First-principles data

H-covered Si(001)-2×1, with its top two layers of Ge, reaction H* + H* → H2(g) (recombinative desorption) with one atom from each of two neighbouring top atoms that aren't dimerised (GeH-H and GeH-H), A = 2.36 nm² per surface cell by transition-state theory on r2SCAN+rVV10 (remark: this method missed its lab check on barriers; a lower path may exist) -> log10 of the rate constant in s⁻¹ at 400 °C -1.9, log10 of the rate constant in s⁻¹ at 600 °C 1.9, log10 of the rate constant in s⁻¹ at 800 °C 4.3, log10 of the rate constant in s⁻¹ at 1000 °C 5.9
O interstitial near where Al2O3 meets the (0001) face of GaN, 3.1 Å into the amorphous Al2O3 from interface 1, the Ga face, (0001), of GaN against Al2O3, bonded to 2 Al + 1 O at charge 0, bonded to 3 Al at charge -2 by r2SCAN (remark: one site in one model; shallow levels aren't counted) -> charge state with minimum formation energy at the GaN VBM 0.00 e, stable charge state for the Fermi level at the GaN conduction band minimum -2 e
SiO2 on Si(110), Si dangling bond (backed by three Si, a centre of the Pb family) near the interface, 1.0 Å into the Si from interface 1, Fermi level at the VBM of Si, against H2 molecules by HSE06 (remark: one site in one model; not checked against measurements) -> formation energy of the defect in charge state +1 relative to the same site passivated by hydrogen 1.10 eV, formation energy of the defect in charge state 0 relative to the same site passivated by hydrogen 1.18 eV, formation energy of the defect in charge state -1 relative to the same site passivated by hydrogen 2.10 eV
F2 on clean NiAl(110), coverage 1.08 per nm², reacted: split into 2 × F (on Al), 1 F-F bond opened by rev-vdW-DF2 -> shortest bond from adsorbate F to surface Al 1.88 Å
amorphous gallium zinc oxide with an atomic Ga:Zn ratio of 2:1, O atom (bonded to 3 Ga; 3.30 Å from the defect) at interstitial H (charge +1; as a hydroxyl; nearest metals Zn at 2.2 Å, Zn at 2.4 Å, Zn at 2.5 Å, Ga at 2.7 Å and Zn at 2.9 Å) by r2SCAN (remark: such values missed their lab check; a learned potential made the glass) -> C_Q (e²qQ/h) of ¹⁷O 3.75 MHz, asymmetry parameter η of the electric field gradient tensor 0.55
rutile SnO2 [P4_2/mnm], hydrogen diffusing interstitially, path: the lowest for long-range travel along one line, charge +1 by r2SCAN (remark: not checked against measurements) -> barrier height for migration 0.76 eV, activation volume for migration (positive when the barrier increases with pressure) -0.7 Å³, ∂E_m/∂ε_biax in the (001) plane, tensile strain positive 5 meV/%, lowest (signed) strain coefficient of the migration energy among orientations, under uniaxial tension along [100] -19 meV/%, max. dE_m/dε over orientations (uniaxial stress ∥ [100], tensile ε > 0) 22 meV/%
low-density amorphous InGaZnO4 (4.75 g/cm³), O atom (of a hydroxyl; neighbours Zn at 1.91 Å (which has 3 O), Ga at 1.95 Å (4 O); H at 0.972 Å; 0.97 Å from the defect) at interstitial H (charge +1; as a hydroxyl; nearest metals Zn at 2.4 Å, Ga at 2.5 Å, Zn at 2.7 Å, Zn at 3.3 Å and Zn at 3.3 Å) by HSE06 on r2SCAN geometries (remark: such values missed their lab check; a learned potential made the glass; includes a lasting rearrangement of the glass) -> C_Q (e²qQ/h) of ¹⁷O 7.02 MHz, asymmetry parameter η of the electric field gradient tensor 0.76
wurtzite GaN with Sc on 8.33% of the cation sites, (0001) film at 0% biaxial strain, one quasi-random Ga44Sc4N48 cell, uniform polarization reversal through the layered hexagonal structure by PBEsol (remark: the same calculation in r2SCAN+rVV10 missed its lab check; real films switch at far lower fields) -> intrinsic E_c from the steepest slope of the path (forward) 39.0 MV/cm, E_c (intrinsic, max. path slope, backward) 39.0 MV/cm
N2 substituting for S in freestanding monolayer 2H-MoS2 by dielectric-dependent range-separated hybrid r2SCAN -> most stable charge state for E_F at midgap 0.00 e, maximum stable defect charge q_max 1 e, stable charge state, min. -1 e
bare TiN(100) surface, bis(ethylcyclopentadienyl)ruthenium adsorbed on a full inhibitor layer of benzenethiol (bound by PhSH → C6H5S* + ½ H2; 2.8 per nm²), less one molecule per cell,, A = 1.78 nm² per cell by transition-state theory on rev-vdW-DF2//r2SCAN+rVV10 (remark: not checked against measurements; its electronic state is in doubt; with estimated vibrations) -> activation energy for molecular desorption from the Arrhenius equation at 250 °C 0.67 eV, log10 of the molecular desorption rate constant in s⁻¹ at 150 °C 10.2, log10 of the molecular desorption rate constant in s⁻¹ at 250 °C 11.8, log10 of the molecular desorption rate constant in s⁻¹ at 350 °C 12.8
amorphous InGaZnO_x (In/Ga/Zn molar ratio 3/2/1), O atom (bonded to 1 In, 1 Ga and 1 Zn; 3.61 Å from the defect) at interstitial H (charge +1; as a hydroxyl; nearest metals Zn at 2.4 Å, Ga at 2.5 Å, In at 2.6 Å, In at 2.9 Å and Ga at 3.0 Å) by r2SCAN (remark: not checked against measurements; a learned potential made the glass; without the cell's charged background, about 0.2 eV higher per unit of positive charge; with the core hole its sign may differ) -> ΔE_B(O 1s, initial state) with respect to the pristine-film O average 0.22 eV, ΔE_B(O 1s, initial state) with respect to the same site in the defect-free cell 0.20 eV
Ni [Fm-3m], Cu(Ni) by RPBE (remark: this method missed its lab check) -> relaxation volume ΔV_rel 1.0 Å³, strain derivative of the formation energy under tensile biaxial strain in the (111) plane -16 meV/%, ∂E_form/∂ε for [100] uniaxial loading with free lateral relaxation, tensile strain positive -3 meV/%
the gas-phase dissociation SnMe3(vinyl) → SnMe2(vinyl) + CH3 by B2GP-PLYP-D3(BJ)//ωB97X-D3(BJ) (remark: not checked against measurements) -> D_0 2.90 eV
Hf in place of Nb at the 180° domain wall on (11-20) in R3c LiNbO3, the Y wall, charge -1, defect at (0.5, 0.5, 0.5) of the non-polar parent's rhombohedral cell, one defect per 82 Å² of wall by LDA on r2SCAN+rVV10 geometries (remark: not checked against measurements; uncorrected for its images' field, which can attract the wall) -> defect binding energy at the domain wall, where positive values favor binding 0.088 eV, absolute domain-to-domain energy difference of the defect 0.004 eV
N on O's site with added H near the interface of amorphous HfO2 on amorphous InGaZn4O7, 0.5 Å into the amorphous InGaZn4O7 from interface 1 by HSE06 (remark: one site in one model; shallow levels aren't counted; the passivant doesn't stay bonded at the defect; a nearby site is lower; a lower state of another sort isn't counted; includes a wider rearrangement of the stack; its depth differs with its charge) -> thermodynamically stable charge state with E_F at the valence band maximum of amorphous InGaZn4O7 4 e, q(E_F = E_CBM), a-InGaZn4O7 0.00 e
rutile GeO2 [P4_2/mnm], Vac(Ge), charge 0, spin 1, about Cs symmetry, nucleus: O with 3 Ge at 1.83 to 1.90 Å, 4.49 Å from the atom with the most spin, mean of 2 alike by DD-PBE0 on HSE06 geometries (remark: a lower, rearranged state exists; the state is in doubt; the ground state is unsure) -> ¹⁷O isotropic hyperfine coupling constant -2.44 MHz, electron–nuclear dipolar coupling constant T for ¹⁷O (A∥ = A_iso + 2T) -0.75 MHz, oxygen-17 quadrupole coupling constant (QCC) 7.48 MHz, ∫(ρ↑ − ρ↓) dV over the atom's Voronoi cell 0.007 electrons